First-principles data

Task: estimate the r2SCAN result for ZnRhY (space group Cmcm).
Answer: R at λ = 450 nm 47 %, R at λ = 550 nm 48 %, R at λ = 633 nm 51 % and R at λ = 650 nm 52 %

Q: What does r2SCAN give for Ir2RhNiLa6 (space group R3)?
A: The imaginary part of the interband dielectric function at 3 eV is 16 and the imaginary part of the interband dielectric function at 5 eV is 7.0.